compound, space group, system, functional, remark, ⁸⁹Y isotropic hyperfine coupling constant [MHz], ⁸⁹Y uniaxial hyperfine constant (A∥ − a_iso)/2 [MHz]
cubic Y₂O₃, Ia3̄, "V_O, charge -1, spin 1/2, about C1 symmetry, nucleus: Y with 6 O at 2.25 to 2.34 Å, 3.85 Å from the atom with the most spin", DD-PBE0 on HSE06 geometries, "hardly checked against measurements for such a metal; the orbital term is left out, and may be large; the isotropic part lacks core polarization", -11.7, -0.81